Computed values

* Rb2WClI2Br3 (Fmm2): optB88-vdW near-Fermi-level density of states (DOS, window half-width ≈ 0.4 eV) 0.819 states/eV per atom
* BaAgBiSe3 (P21/m): optB88-vdW theoretical maximum bandgap in the neighbourhood of the Fermi energy 0.811 eV, theoretical electronic gap between occupied and empty levels 0.811 eV
* Pt8Sn (I4/mmm), (001)-oriented surface, film thickness 5.9 Å: r2SCAN+SOC vacuum work function 5.43 eV
* SnNi3S2Se2 (C2), neutral S_Sn center, 32-atom supercell: r²SCAN near-Fermi-level density of states (DOS, window half-width ≈ 0.4 eV) 0.739 states/eV per atom
* Rb2PdF6 (Fm-3m), (111)-oriented surface, film thickness 19.8 Å: BEEF-vdW IP 7.29 eV
* MgScNi (P4/mmm), (110)-oriented surface, film thickness 9.0 Å: HSEsol vacuum work function 3.61 eV
* IrRhGe4 (I41/amd), (110)-oriented surface, film thickness 4.2 Å: r2SCAN+SOC near-Fermi-level density of states (DOS, window half-width ≈ 0.2 eV) 0.449 states/eV per atom
* rock-salt AgCl (Fm-3m): GGA-PBEsol theoretical bandgap energy 0.70 eV [lab value: band gap = 3.25 eV]
* BaBi5 (Immm), (100) surface, 10.1 Å film: SCAN+rVV10 (remark: doubtful) near-Fermi-level density of states (DOS, window half-width ≈ 0.2 eV) 0.487 states/eV per atom
* TaWMo2N4 (P-3m1), neutral V_Ta center, relative to the pure elements, supercell of 32 atoms: r²SCAN E_form 0.67 eV
* TaRh3 (P63/mmc): HSEsol near-Fermi-level density of states (DOS, window half-width ≈ 0.4 eV) 0.499 states/eV per atom
* La2AsSe (P4/mmm), (110)-oriented surface, film thickness 9.1 Å: HISS (remark: doubtful: it includes the strain energy of another functional's geometry) E_surf 0.59 J m⁻²
* YRh2Sn (P63/mmc), (10-10) surface, 11.5 Å film: HSE near-Fermi-level density of states (DOS, window half-width ≈ 0.2 eV) 0.449 states/eV per atom
* CuZnBi (F-43m): PBEsol+SOC near-Fermi-level density of states (DOS, window half-width ≈ 0.4 eV) 0.317 states/eV per atom
* V8Zn (I4/mmm): r²SCAN near-Fermi-level density of states (DOS, window half-width ≈ 0.4 eV) 1.185 states/eV per atom
* MgZr3N4 (I4/mmm), P_N center (next to 2 Mg and 4 Zr), sublattice concentration 1/20: r²SCAN unit cell dimension a 4.562 Å, c lattice constant 9.235 Å, average of the 6 shortest interatomic distances from the doping site 2.442 Å, relative variation of the volume per atom 2.890 %